{"formula": "InY2N3", "sg": "P-3m1", "case": "on the lattice of Sc2InN3", "xc": "DFT (LDA)", "⟨dNN⟩ [angstrom]": 2.242, "average of the 6 shortest interatomic distances from the Y site [angstrom]": 2.266}